RPBE//rev-vdW-DF2 run on VF2 in P42/mnm (remark: not checked against measurements; has imaginary modes; open d shells are described poorly without a U) finished: harmonic free energy of formation at 200 °C (from solid V and F2 gas at 1 bar) = -2.122 eV/atom, harmonic free energy of formation at 300 °C (from solid V and F2 gas at 1 bar) = -2.068 eV/atom, harmonic free energy of formation at 400 °C (from solid V and F2 gas at 1 bar) = -2.015 eV/atom
DD-PBE0 on HSE06 geometries run on 4H-carborundum, Al–vacancy complex (Al_Si–V_C), 4H polytype, charge 0, spin 1/2, on the hexagonal site of C and the quasi-cubic site of Si, about Cs symmetry, nucleus: Si with 4 C at 1.88 to 1.89 Å, 3.04 Å from the atom with the most spin, mean of 2 alike (remark: the isotropic part lacks core polarization) finished: isotropic ²⁹Si hyperfine coupling a = -21.8 MHz, axial ²⁹Si hyperfine coupling b (A∥ = a + 2b) = -1.88 MHz
r²SCAN+rVV10 run on α-cristobalite SiO₂(101) surface with 4.9 single silanol groups per nm², N atom (in C16H36MgN4; bonded to 2 C and Mg; one of 2 alike) of reacted bis(N,N'-diisopropylacetamidinato)magnesium (turned into C16H36MgN4 (with H2 from the slab, on O)), coverage 0.61 per nm² (remark: other products may be lower) finished: shortest bond length N-C = 1.32 Å, longest bond length N-C = 1.47 Å, bond length N-Mg = 2.16 Å, height above the adsorbate-free surface's top heavy atom = 2.2 Å
HSE run on beta-Si3N4 in P63/m, interstitial Ta, charge +1, spin 1, about S6 symmetry, nucleus: Ta with 6 N at 2.40 to 2.41 Å, part of the defect and with the most spin finished: net spin on the atom (in its Voronoi cell) = 1.483 electrons, net s spin on the atom (in its PAW sphere) = 0.511 electrons, net p spin on the atom (in its PAW sphere) = -0.003 electrons, net d spin on the atom (in its PAW sphere) = 1.144 electrons
optB88-vdW//rev-vdW-DF2 run on RuCl₂* → RuCl* + Cl* on the Al-terminated RuAl(100) surface (remark: the same calculation in rev-vdW-DF2 missed its lab check) finished: activation barrier from the adsorbed reactant = 0.27 eV
r²SCAN + Boltzmann transport with a constant mean free path run on ScRuSi in P-62m, r2SCAN structure (remark: this method missed its lab check; the mean Hall coefficient's sign depends on the scattering that is assumed; so anisotropic that a polycrystal's value can lie far from the mean) finished: ordinary weak-field Hall coefficient at 295 K (negative if electron-like) (field along a) = -1.76 ×10⁻¹⁰ m³/C, ordinary weak-field Hall coefficient at 295 K (negative if electron-like) (field along c) = -21.0 ×10⁻¹⁰ m³/C, ordinary weak-field Hall coefficient at 295 K (negative if electron-like) (averaged over directions) = -8.17 ×10⁻¹⁰ m³/C
RPBE//r²SCAN+rVV10 run on bare Cu(100) surface, etch step CH3F(g) → CH3 (on 2 Cu) + F (on 2 Cu) (CH3F breaking its C-F bond), 1.01 nm² cell (remark: not checked against measurements) finished: adsorption energy before reaction (negative if bound) = 0.19 eV, reaction energy (from the separated reactants to the product) = 0.02 eV
DD-RSH-CAM run on monoclinic HfO2 in P21/c, Mn on Hf's site (remark: this charge state isn't settled) finished: distance from the Mn atom to its nearest neighbour, O (charge +3) = 1.79 Å, displacement of the Mn atom from the lattice site (charge +3) = 0.42 Å, distance from the Mn atom to its nearest neighbour, O (charge +1) = 1.84 Å, displacement of the Mn atom from the lattice site (charge +1) = 0.29 Å, distance from the Mn atom to its nearest neighbour, O (charge 0) = 1.83 Å, displacement of the Mn atom from the lattice site (charge 0) = 0.28 Å
PBEsol + Boltzmann transport with a constant mean free path run on hexagonal HfIr₃B₄ in P6₃/m, r2SCAN structure (remark: not checked against measurements) finished: transverse orbital magnetoresistance Δρ/ρ (averaged over three axes, with field times mean free path at 100 T nm) = 0.77 %, transverse orbital magnetoresistance Δρ/ρ (averaged over three axes, with field times mean free path at 1000 T nm) = 29 %, longitudinal orbital magnetoresistance Δρ/ρ (averaged over three axes, with field times mean free path at 100 T nm) = 0.49 %, longitudinal orbital magnetoresistance Δρ/ρ (averaged over three axes, with field times mean free path at 1000 T nm) = 19 %
PBE0-D3(BJ) run on gas-phase reaction SnH3(OMe) → SnH4 + HCHO (remark: not checked against measurements) finished: activation enthalpy at 298 K (one step) = 217.8 kJ/mol, activation entropy at 298 K and 1 bar (one step) = -8 J/(mol K)
PBE0-D3(BJ)//ωB97X-D3(BJ) run on gas-phase dissociative ionization e⁻ + Ge(O)Me → GeMe + O⁺ + 2 e⁻ (remark: not checked against measurements) finished: thermochemical threshold energy at 0 K = 18.39 eV
GGA-PBEsol run on CoAl in Pm-3m, free-standing 2.96 nm thick (100) film, 21 atomic layers, both faces Al-terminated (remark: this method missed its lab check on elements' work functions) finished: work function = 3.75 eV
r²SCAN-D4//ωB97X-D3(BJ) run on gaseous TeMe2, name: dimethyltellurium (remark: not checked against measurements) finished: vertical ionization energy = 7.71 eV, adiabatic ionization energy = 7.68 eV
HISS run on Si dangling bond (backed by two Si and one O) near the interface of SiO2 on Si(001) (model 3), 0.7 Å into the Si from interface 2, total charge 0, reaction: Si-H → bare Si + H in a nearby bond (remark: one path at one site in one model; the same calculation in HSE06 missed its lab check) finished: forward barrier = 3.25 eV, reverse barrier = 0.82 eV, reaction energy (final less initial state) = 2.43 eV
harmonic transition-state theory on rev-vdW-DF2 run on bond-breaking step that turns adsorbed Al(CH₃)Cl₂ into adsorbed Al(CH₃)Cl plus chlorine adatom on Al/Rh-terminated RhAl(110) (remark: this method missed its lab check on barriers; no saddle was found on the path) finished: log10 of the backward rate constant in s⁻¹ (300 °C, per site at unit coverages) = 12.4, log10 of the reaction probability per collision from the gas (300 °C) = 0.0
CCSD(T)//ωB97X-D3(BJ) run on gas-phase dissociative electron attachment e⁻ + WCpH → WH⁻ + Cp (remark: not checked against measurements) finished: thermochemical threshold energy at 0 K = 3.14 eV
PBEsol ΔSCF on r²SCAN+rVV10 geometries run on hydroxylated (0001) surface of wurtzite ZnO with 5.6 bridging OH groups per nm², C atom (in C6H6N; bonded to H and 2 C; one of 5 alike) of the adsorbed product of the step OH* + aniline → NHPh* + H2O, coverage 0.92 per nm² (remark: not checked against measurements; the slab has an unscreened polarization field; the product may have lower forms) finished: core-level C 1s binding-energy shift (relative to C bonded to H and 2 C in gaseous aniline, 1.39 and 1.40 Å from its heavy neighbours) = -2.44 eV
optB88-vdW//rev-vdW-DF2 run on the reaction MoBr4(g) + SiH4(g) → Mo(s) + SiBr4(g) + 2 H2(g) (remark: this method missed its lab check, putting depositions too far uphill) finished: electronic reaction energy = -1.92 eV, reaction free energy with each gas at 1 bar (200 °C) = -2.25 eV, reaction free energy with each gas at 1 bar (300 °C) = -2.31 eV, reaction free energy with each gas at 1 bar (400 °C) = -2.37 eV
HSE run on monoclinic GaAl₇N₈ in Cm, Ta on the Al site (Ta_Al), an ordered alloy, on the 4b site with 4 N neighbours at a mean 1.89 Å finished: distance from the Ta atom to its nearest neighbour, N (charge +2) = 1.92 Å, displacement of the Ta atom from the lattice site (charge +2) = 0.05 Å, distance from the Ta atom to its nearest neighbour, N (charge +1) = 1.95 Å, displacement of the Ta atom from the lattice site (charge +1) = 0.16 Å, distance from the Ta atom to its nearest neighbour, N (charge 0) = 2.03 Å, displacement of the Ta atom from the lattice site (charge 0) = 0.29 Å
r²SCAN+rVV10 run on bare W(110) surface, reaction OMe* + H* → MeOH (ligand's removal by adsorbed hydrogen; following MeOH → OMe* + H*), 1.13 nm² cell finished: H-O distance at the transition state (a bond that the reaction forms) = 1.17 Å, H-W distance at the transition state (a bond that the reaction breaks, shortest of 3) = 2.31 Å, H-W distance at the transition state (a bond that the reaction breaks, longest of 3) = 4.28 Å, O-W distance at the transition state (a bond that the reaction breaks, shortest of 3) = 2.26 Å, O-W distance at the transition state (a bond that the reaction breaks, longest of 3) = 3.52 Å, lower bound on the transition state's imaginary frequency = 1113 cm-1
HSE06 ΔSCF run on GaN with SiO₂ films on its polar faces, Ga atom (bonded to 3 O at 1.78 to 1.92 Å and 1 N at 1.97 Å; 2.5 Å from the defect's centre; 1.2 Å into the amorphous SiO2 from the interface at the N face (000-1) of GaN) at interstitial H (charge +1; 3.6 Å into the amorphous SiO2 from the interface at the N face (000-1) of GaN) in a stack (remark: atoms' shifts narrowly missed their lab check; one small model of the interface) finished: core-level Ga 2p binding-energy shift (relative to the same atom without the defect) = 1.28 eV
r²SCAN run on bixbyite In2O3 in Ia-3, vanadium (V, which isn't a vacancy) on In's site, on the In site with 6 O neighbours at a mean 2.19 Å, net spin 0 μB at charge +2 and 1 μB at charge +1 (remark: from an extrapolated curve; such values missed their lab check) finished: relaxation energy (charge +1, from the geometry of charge +2) = 0.85 eV, Huang Rhys factor (charge +1, from the geometry of charge +2) = 21
B3LYP-D4/C-PCM run on the second transition state in the aqueous cleavage of the Ge-O bond of Ge(OH)3-OGeH3 (a cluster model of GeO2) by HF, 3 further explicit waters, etchant at 1 mol/L, associative path; at this point: H transfer finished: Ge-O distance (bond to the leaving group) = 1.881 Å, magnitude of the imaginary frequency = 347 cm-1
HSE06 on r²SCAN geometries run on a-InGaZnO₄, H atom (neighbours Ga at 1.69 Å (which has 4 O), In at 2.21 Å (5 O); nearest O at 2.42 and 2.55 Å) at an O vacancy holding two H (charge +2; as one H on metal and a hydroxyl; the missing O was bonded to 1 In and 2 Ga; nearest metals Ga at 1.9 Å, Ga at 2.1 Å, In at 2.3 Å, Zn at 2.9 Å and Zn at 3.1 Å) (remark: such values missed their lab check, which had only other elements; a learned potential made the glass; includes a lasting rearrangement of the glass) finished: quadrupole coupling C_Q of ²H = 0.057 MHz, field-gradient asymmetry η = 0.21